First-principles data

Calculations on polar orthorhombic (Pca21) ZrO2 with Ga on 12.5% of the cation sites and compensating vacancies on 3.12% of the O sites ((111) film at +2% biaxial strain, one quasi-random Zr28Ga4O62 cell, lowest unconstrained path found for polarization reversal in 32 formula units) with HSE06 on r2SCAN+rVV10 geometries (remark: the polar phase is strongly distorted) yield a calculated VBM–CBM gap (at the transition state) of 5.20 eV.
Calculations on TiO2:Bi,F (α-PbO2 structure, 1 Bi_Ti and 1 F_O per cell of 16 f.u.) (lowest-energy configuration found, zero stress, space group P1) with HSE06 on r2SCAN+rVV10 geometries (remark: not checked against measurements; the α-PbO2-type cell's phonons weren't tested) yield a calculated VBM–CBM gap of 3.01 eV.
Calculations on antipolar orthorhombic (Pbca) ZrO2 co-doped with 12.5 cat.% Al and 6.25 cat.% Mo (unstressed, disorder represented by a single Zr26Al4Mo2O64 quasirandom cell) with r2SCAN+rVV10 (remark: not checked against measurements) yield a calculated VBM–CBM gap (counting any defect levels) of 2.23 eV.
With r2SCAN, we obtain for zinc-blende-type AlN alloyed with Mg and V at cation fractions of 25% and 12.5%, respectively (unstressed, disorder represented by a single Al30Mg12V6N48 quasirandom cell) (remark: the same calculation in HSE06 missed its lab check) a calculated VBM–CBM gap (counting any defect levels) of 0.72 eV.
Calculations on a 6-layer stack of WSe2 in AbA BcB CaC AbA CaC BcB stacking (sites lettered from the bottom, anions in capitals) with HSE06 on r2SCAN+rVV10 geometries (remark: not checked against measurements) yield a calculated VBM–CBM gap of 1.60 eV.
Calculations on Mg/Ge co-doped rocksalt AlN with 8.33% Mg and 8.33% Ge on the cation sites (unstressed, disorder represented by a single Al40Mg4Ge4N48 quasirandom cell) with PBEsol (remark: the same calculation in HSE06 missed its lab check) yield a calculated VBM–CBM gap (counting any defect levels) of 2.72 eV.
With HSE06 on r2SCAN+rVV10 geometries, we obtain for Mg-doped orthorhombic Pbcn Hf0.75Zr0.25O2 with 3.12% of cation sites doped and charge-compensating O vacancies on 1.56% of O sites (unstressed, disorder represented by a single Hf23Zr8MgO63 quasirandom cell) (remark: not checked against measurements) a calculated VBM–CBM gap (counting any defect levels) of 5.52 eV.
With HSE06 on r2SCAN+rVV10 geometries, we obtain for a bilayer of boron phosphide on MoSSe (Se-Mo-S from the bottom) in AbA Bc stacking (bottom-up stacking notation, uppercase anions, strained into a commensurate 1×1 cell) (remark: not checked against measurements) a calculated VBM–CBM gap of 1.27 eV.
With PBEsol, we obtain for antipolar orthorhombic Pbca HfO2 with a scandium cation fraction of 6.25% and a compensating oxygen-vacancy concentration of 1.56% of O sites (ε_xx = ε_yy = +1% referred to the polar phase's (001) plane, this phase's own lowest-energy orientation, one SQS realization, Hf30Sc2O63) (remark: not checked against measurements) a calculated VBM–CBM gap (counting any defect levels) of 3.63 eV.
With r2SCAN, we obtain for polar orthorhombic (Pca21) ZrO2 with Sc on 12.5% of the cation sites and compensating vacancies on 3.12% of the O sites ((001) film at -2% biaxial strain, one quasi-random Zr28Sc4O62 cell) (remark: not checked against measurements; the polar phase is strongly distorted) a calculated VBM–CBM gap (counting any defect levels) of 4.13 eV.
With r2SCAN+rVV10, we obtain for antipolar orthorhombic (Pbca) ZrO2 co-doped with 12.5 cat.% Y and 6.25 cat.% W (unstressed, disorder represented by a single Zr26Y4W2O64 quasirandom cell) (remark: not checked against measurements) a calculated VBM–CBM gap (counting any defect levels) of 2.83 eV.
Calculations on H-MoSTe/MoSe2 heterobilayer (top/bottom) in AbA/BcB stacking, upper layer Te-Mo-S bottom to top (bottom-up stacking notation, uppercase anions, strained into a commensurate 1×1 cell) with HSE06 on r2SCAN+rVV10 geometries (remark: not checked against measurements) yield a calculated VBM–CBM gap of 0.93 eV.
With rev-vdW-DF2 with spin-orbit coupling, we obtain for a HfSSe (Se-Hf-S from the bottom) on ZrS2 bilayer in AbC AbC stacking (bottom-up stacking notation, uppercase anions, strained into a commensurate 1×1 cell) (remark: not checked against measurements) a calculated VBM–CBM gap of 0.32 eV.
Calculations on wurtzite AlN co-doped with Zn (8.33% of cation sites) and Hf (8.33% of cation sites) (film orientation (0001), biaxial strain -1%, one Al40Zn4Hf4N48 SQS, switching path: uniform, via layered hexagonal) with HSE06 on r2SCAN+rVV10 geometries yield a calculated VBM–CBM gap (at the transition state) of 3.26 eV.
Calculations on zinc-blende-type Al0.75Sc0.25N alloyed with Zn and Zr at cation fractions of 2.08% and 2.08%, respectively (unstressed, disorder represented by a single Al34Sc12ZrZnN48 quasirandom cell) with PBEsol (remark: the same calculation in HSE06 missed its lab check) yield a calculated VBM–CBM gap (counting any defect levels) of 2.36 eV.
Calculations on a CuInP2S6-type AgSbP2Se6 monolayer (downward dipole, relaxed starting from a polar structure) with PBEsol with spin-orbit coupling (remark: not checked against measurements) yield a calculated VBM–CBM gap of 1.19 eV.
With HSE06 on r2SCAN+rVV10 geometries, we obtain for polar orthorhombic (Pca21) HfO2 with Ba on 6.25% of the cation sites and compensating vacancies on 3.12% of the O sites ((111) film at 0% biaxial strain, one quasi-random Hf30Ba2O62 cell, lowest unconstrained path found for polarization reversal in 32 formula units) a calculated VBM–CBM gap (at the transition state) of 5.57 eV.
With HSE06 on r2SCAN+rVV10 geometries, we obtain for Ti-doped polar orthorhombic Hf0.5Zr0.5O2 (Pca2₁) with Ti on 12.5% of cation sites ((111) thin film, in-plane biaxial strain +2%, one Hf14Zr14Ti4O64 quasirandom supercell, homogeneous ferroelectric switching along the polar/spacer layer-exchange path) a calculated VBM–CBM gap (at the transition state) of 5.00 eV.
Calculations on the polar Pca2₁ phase of Hf0.75Zr0.25O2 with 6.25 cat.% Ba and compensating vacancies on 3.12% of O sites (unstressed, disorder represented by a single Hf23Zr7Ba2O62 quasirandom cell) with HSE06 (remark: not checked against measurements) yield a calculated VBM–CBM gap (counting any defect levels) of 5.33 eV.
Calculations on antipolar orthorhombic Pbca ZrO2 with a lanthanum cation fraction of 6.25% and a compensating oxygen-vacancy concentration of 1.56% of O sites (ε_xx = ε_yy = +3% referred to the polar phase's (111) plane, this phase's own lowest-energy orientation, one SQS realization, Zr30La2O63) with HSE06 on r2SCAN+rVV10 geometries (remark: not checked against measurements) yield a calculated VBM–CBM gap (counting any defect levels) of 5.22 eV.
With HSE06 on r2SCAN+rVV10 geometries, we obtain for polar orthorhombic (Pca21) Hf0.25Zr0.75O2 with Mg on 6.25% of the cation sites and compensating vacancies on 3.12% of the O sites (stress-free, one quasi-random Zr23Hf7Mg2O62 cell, uniform polarization reversal with oxygen crossing the cation planes, through Pbcm) a calculated VBM–CBM gap (at the transition state) of 4.91 eV.
Calculations on wurtzite AlN co-doped with Li (12.5% of cation sites) and Si (25% of cation sites) (stress-free, one Al30Si12Li6N48 SQS, homogeneous ferroelectric reversal along the path through the layered-hexagonal nonpolar reference) with HSE06 on r2SCAN+rVV10 geometries yield a calculated VBM–CBM gap (at the transition state) of 3.65 eV.
With HSE06 on r2SCAN+rVV10 geometries, we obtain for Pca2₁ Hf0.5Zr0.5O2 (ε_xx = ε_yy = 0% referred to the polar phase's (011) plane, this phase's own lowest-energy orientation, one SQS realization, Hf16Zr16O64) (remark: not checked against measurements) a calculated VBM–CBM gap of 5.72 eV.
With HSE06 on r2SCAN+rVV10 geometries, we obtain for antipolar orthorhombic Pbca Hf0.5Zr0.5O2 with a zinc cation fraction of 3.12% and a compensating oxygen-vacancy concentration of 1.56% of O sites (ε_xx = ε_yy = 0% referred to the polar phase's (001) plane, this phase's own lowest-energy orientation, one SQS realization, Zr16Hf15ZnO63) (remark: not checked against measurements) a calculated VBM–CBM gap (counting any defect levels) of 5.30 eV.
Calculations on an anatase-phase TiO2/GeO2 superlattice with (100) interfaces (3 and 1 cation planes in turn, stress-free, space group Pmma) with HSE06 on r2SCAN+rVV10 geometries (remark: not checked against measurements) yield a calculated VBM–CBM gap of 3.75 eV.
With PBEsol, we obtain for O-substituted wurtzite Al0.75Sc0.25N (anion-site fraction 6.25%) with compensating cation vacancies (cation-site fraction 2.08%) ((0001) thin film under +2% biaxial strain, one quasirandom Al35Sc12N45O3 supercell) (remark: the same calculation in HSE06 missed its lab check) a calculated VBM–CBM gap (counting any defect levels) of 3.08 eV.
Calculations on Li/In co-doped rocksalt ZnO with 16.7% Li and 16.7% In on the cation sites (unstressed, disorder represented by a single Zn32Li8In8O48 quasirandom cell) with HSE06 on r2SCAN+rVV10 geometries (remark: this method missed its lab check) yield a calculated VBM–CBM gap (counting any defect levels) of 2.72 eV.
Calculations on Pca2₁ HfO2 with an uncompensated oxygen-vacancy concentration of 3.12% of the O sublattice (Hf32O62 supercell in its lowest-energy orientation, clamped to the -2% biaxially strained (001) plane of the polar phase) with HSE06 on r2SCAN+rVV10 geometries (remark: not checked against measurements) yield a calculated VBM–CBM gap (counting any defect levels) of 2.16 eV.
Calculations on perovskite BaZrO3 with 1 Cd for Ba in 8 formula units (stress-free, space group Pm) with HSE06 on r2SCAN+rVV10 geometries (remark: not checked against measurements) yield a calculated VBM–CBM gap of 4.66 eV.
With r2SCAN, we obtain for wurtzite AlN co-doped with B (12.5% of cation sites) and Gd (12.5% of cation sites) (unstressed, disorder represented by a single Al36B6Gd6N48 quasirandom cell) (remark: the same calculation in HSE06 missed its lab check; 4f levels left out) a calculated VBM–CBM gap (counting any defect levels) of 3.02 eV.
Calculations on 4L GaS (AbbA/CaaC/AbbA/BccB) (registry given bottom first, anions in caps) with HSE06 on r2SCAN+rVV10 geometries (remark: not checked against measurements) yield a calculated VBM–CBM gap of 2.56 eV.
With HSE06 on r2SCAN+rVV10 geometries, we obtain for wurtzite AlN co-doped with Li (8.33% of cation sites) and V (8.33% of cation sites) (unstressed, disorder represented by a single Al40Li4V4N48 quasirandom cell) (remark: this method missed its lab check; a structure wasn't relaxed in its final electronic state; a structure has almost no gap, so the k-mesh may be too coarse) a calculated VBM–CBM gap (counting any defect levels) of 0.64 eV.